Computed values

Ni-Mo compound NiMo₂ [Fm3̄m]; PET-OMat-S (machine-learned potential) (remark: without LO-TO splitting); maximum zone-center phonon frequency (no LO-TO splitting): 193 cm-1